First-principles data

gaseous P(OMe), name: methoxophosphorus by binary-encounter-Bethe (BEB) theory on Hartree-Fock orbitals with an ωB97M-V threshold (remark: not checked against measurements) → total electron-impact ionization cross section at 10 eV 0.272 Å², total electron-impact ionization cross section at 12 eV 0.693 Å², total electron-impact ionization cross section at 15 eV 1.44 Å², total electron-impact ionization cross section at 20 eV 2.94 Å², total electron-impact ionization cross section at 30 eV 5.28 Å², total electron-impact ionization cross section at 50 eV 7.19 Å²
gaseous IrH2F, name: fluorodihydridoiridium by binary-encounter-Bethe (BEB) theory on Hartree-Fock orbitals with an ωB97M-V threshold (remark: not checked against measurements; Hartree-Fock's electronic state may differ from DFT's) → total electron-impact ionization cross section at 10 eV 0.0360 Å², total electron-impact ionization cross section at 12 eV 0.249 Å², total electron-impact ionization cross section at 15 eV 0.965 Å², total electron-impact ionization cross section at 20 eV 2.61 Å², total electron-impact ionization cross section at 30 eV 5.00 Å², total electron-impact ionization cross section at 50 eV 6.97 Å²